Computed values

Within r²SCAN, La4Ni3Cu (Pmm2) is found to have a states at the Fermi level per eV per atom of its element (La 5d) of 1.08, a states at the Fermi level per eV per atom of its element (La 4f) of 0.10, a states at the Fermi level per eV per atom of its element (Ni 3d) of 0.33 and a states at the Fermi level per eV per atom of its element (Cu 3d) of 0.099. ZrLa₂CaAs₄ (No. 10) was studied in r2SCAN+rVV10, where its states at the Fermi level per eV per atom of its element (Ca 3d) equals 0.036, its states at the Fermi level per eV per atom of its element (La 5d) equals 0.11, its states at the Fermi level per eV per atom of its element (La 4f) equals 0.033, its states at the Fermi level per eV per atom of its element (Zr 4d) equals 0.18, its states at the Fermi level per eV per atom of its element (As 4s) equals 0.001 and its states at the Fermi level per eV per atom of its element (As 4p) equals 0.11. Within r²SCAN, Mn₅VTa₆ (No. 65) is found to have a states at the Fermi level per eV per atom of its element (Ta 5d) of 0.21, a states at the Fermi level per eV per atom of its element (V 3d) of 0.88 and a states at the Fermi level per eV per atom of its element (Mn 3d) of 0.33. Within r²SCAN, Pt₉Sc₂Ge (No. 123) is found to have a states at the Fermi level per eV per atom of its element (Sc 3d) of 0.14, a states at the Fermi level per eV per atom of its element (Pt 5d) of 0.64, a states at the Fermi level per eV per atom of its element (Ge 4s) of 0.013 and a states at the Fermi level per eV per atom of its element (Ge 4p) of 0.12. InPt₂S₃ (No. 164) was studied in r²SCAN, where its states at the Fermi level per eV per atom of its element (Pt 5d) equals 0.23, its states at the Fermi level per eV per atom of its element (In 5s) equals 0.13, its states at the Fermi level per eV per atom of its element (In 5p) equals 0.29 and its states at the Fermi level per eV per atom of its element (S 3p) equals 0.16. MnTi3Te6 (R-3) was studied in r²SCAN, where its states at the Fermi level per eV per atom of its element (Mn 3d) equals 0.21, its states at the Fermi level per eV per atom of its element (Ti 3d) equals 1.26, its states at the Fermi level per eV per atom of its element (Te 5s) equals 0.004 and its states at the Fermi level per eV per atom of its element (Te 5p) equals 0.12. Within r²SCAN, ScNi2Si2 (I4/mmm) is found to have a states at the Fermi level per eV per atom of its element (Sc 3d) of 0.87, a states at the Fermi level per eV per atom of its element (Ni 3d) of 0.78 and a states at the Fermi level per eV per atom of its element (Si 3p) of 0.34. AlZn₂Pt₂PdZr₃ (No. 38) was studied in r²SCAN, where its states at the Fermi level per eV per atom of its element (Zr 4d) equals 0.84, its states at the Fermi level per eV per atom of its element (Pd 4d) equals 0.16, its states at the Fermi level per eV per atom of its element (Pt 5d) equals 0.17, its states at the Fermi level per eV per atom of its element (Zn 3d) equals 0.009 and its states at the Fermi level per eV per atom of its element (Al 3p) equals 0.48. InAg₃Sr₄ (No. 25) was studied in r²SCAN, where its states at the Fermi level per eV per atom of its element (Sr 4d) equals 0.68, its states at the Fermi level per eV per atom of its element (Ag 4d) equals 0.027, its states at the Fermi level per eV per atom of its element (In 5s) equals 0.021 and its states at the Fermi level per eV per atom of its element (In 5p) equals 1.17. Within r²SCAN, RhNi₉Cr₂ (No. 123) is found to have a states at the Fermi level per eV per atom of its element (Cr 3d) of 1.52, a states at the Fermi level per eV per atom of its element (Ni 3d) of 0.87 and a states at the Fermi level per eV per atom of its element (Rh 4d) of 1.05. Within r²SCAN, InFe₂Y (No. 51) is found to have a states at the Fermi level per eV per atom of its element (Y 4d) of 0.63, a states at the Fermi level per eV per atom of its element (Fe 3d) of 0.60, a states at the Fermi level per eV per atom of its element (In 5s) of 0.035 and a states at the Fermi level per eV per atom of its element (In 5p) of 0.34. Within r2SCAN+U, RhCuTeO₆ (No. 15) is found to have a states at the Fermi level per eV per atom of its element (Cu 3d) of 0.084, a states at the Fermi level per eV per atom of its element (Rh 4d) of 1.41, a states at the Fermi level per eV per atom of its element (Te 5s) of 0.015, a states at the Fermi level per eV per atom of its element (Te 5p) of 0.022 and a states at the Fermi level per eV per atom of its element (O 2p) of 0.23. Within r²SCAN, ZrSc₂Si₂ (No. 127) is found to have a states at the Fermi level per eV per atom of its element (Sc 3d) of 0.66, a states at the Fermi level per eV per atom of its element (Zr 4d) of 1.49 and a states at the Fermi level per eV per atom of its element (Si 3p) of 0.22. Ga₃MnMg₂ (No. 63) was studied in r²SCAN, where its states at the Fermi level per eV per atom of its element (Mn 3d) equals 0.69, its states at the Fermi level per eV per atom of its element (Ga 4s) equals 0.061 and its states at the Fermi level per eV per atom of its element (Ga 4p) equals 0.24. Y₃CS₂ (No. 12) was studied in r²SCAN, where its states at the Fermi level per eV per atom of its element (Y 4d) equals 0.43, its states at the Fermi level per eV per atom of its element (C 2p) equals 0.082 and its states at the Fermi level per eV per atom of its element (S 3p) equals 0.051. Within r²SCAN, CoY₇Se₅ (No. 36) is found to have a states at the Fermi level per eV per atom of its element (Y 4d) of 0.59, a states at the Fermi level per eV per atom of its element (Co 3d) of 0.22 and a states at the Fermi level per eV per atom of its element (Se 4p) of 0.065. LaScZn (P4/nmm) was studied in r²SCAN, where its states at the Fermi level per eV per atom of its element (La 5d) equals 0.83, its states at the Fermi level per eV per atom of its element (La 4f) equals 0.11, its states at the Fermi level per eV per atom of its element (Sc 3d) equals 0.89 and its states at the Fermi level per eV per atom of its element (Zn 3d) equals 0.016. molybdenum diphosphide (No. 36) was studied in r²SCAN, where its states at the Fermi level per eV per atom of its element (Mo 4d) equals 0.37 and its states at the Fermi level per eV per atom of its element (P 3p) equals 0.050. Sn₄Ir₄La₃ (No. 217) was studied in r²SCAN, where its states at the Fermi level per eV per atom of its element (La 5d) equals 0.22, its states at the Fermi level per eV per atom of its element (La 4f) equals 0.023, its states at the Fermi level per eV per atom of its element (Ir 5d) equals 0.18, its states at the Fermi level per eV per atom of its element (Sn 5s) equals 0.005 and its states at the Fermi level per eV per atom of its element (Sn 5p) equals 0.055. Within r²SCAN, Sn₂InCa₂ (No. 127) is found to have a states at the Fermi level per eV per atom of its element (Ca 3d) of 0.36, a states at the Fermi level per eV per atom of its element (In 5s) of 0.16, a states at the Fermi level per eV per atom of its element (In 5p) of 0.34, a states at the Fermi level per eV per atom of its element (Sn 5s) of 0.048 and a states at the Fermi level per eV per atom of its element (Sn 5p) of 0.38. Within r²SCAN, AlAg₆Mg₂ (No. 136) is found to have a states at the Fermi level per eV per atom of its element (Ag 4d) of 0.031 and a states at the Fermi level per eV per atom of its element (Al 3p) of 0.45. Within r²SCAN, Ga₃YLa (No. 63) is found to have a states at the Fermi level per eV per atom of its element (La 5d) of 0.66, a states at the Fermi level per eV per atom of its element (La 4f) of 0.045, a states at the Fermi level per eV per atom of its element (Y 4d) of 0.68, a states at the Fermi level per eV per atom of its element (Ga 4s) of 0.008 and a states at the Fermi level per eV per atom of its element (Ga 4p) of 0.16. Pt₅Cr₃ (No. 65) was studied in r²SCAN, where its states at the Fermi level per eV per atom of its element (Cr 3d) equals 0.94 and its states at the Fermi level per eV per atom of its element (Pt 5d) equals 0.67. Ga₃CoHf₂ (No. 8) was studied in r²SCAN, where its states at the Fermi level per eV per atom of its element (Hf 5d) equals 0.59, its states at the Fermi level per eV per atom of its element (Co 3d) equals 0.77, its states at the Fermi level per eV per atom of its element (Ga 4s) equals 0.016 and its states at the Fermi level per eV per atom of its element (Ga 4p) equals 0.15.